Simulation summary

amorphous InGaZnO4 (cooled at 270 K/ps), Ga atom (neighbours O at 1.79, 1.85 and 1.88 Å; H at 1.58 Å; nearest metal Zn at 2.93 Å; 1.58 Å from the defect) at an O vacancy holding one H (charge -1; as H on metal; the missing O was bonded to 2 In and 2 Ga; nearest metals Ga at 2.1 Å, In at 2.4 Å, Ga at 2.4 Å, In at 2.8 Å and In at 3.2 Å)
functional: r²SCAN
remark: such values missed their lab check; a learned potential made the glass; it may ionize in a larger cell; metals trap two of the electrons, and in HSE06 such forms are almost never as stable as charge +1; includes a lasting rearrangement of the glass; the sign means little, as η is near 1
quadrupole coupling C_Q of ⁷¹Ga: 23.3 MHz
field-gradient asymmetry η: 0.98